formula	symmetry	functional	total energy with respect to the Cm configuration with 39% unlike-atom pairs [meV/atom]
orthorhombic Ga2AlP3	Imm2	PET-OMAD-S (machine-learned potential)	0.966